DFT results

Q: What does r²SCAN give for Y2Cu5Be2Al3 intermetallic (space group C2/m, no. 12)?
A: The formation energy is -0.38 eV per atom.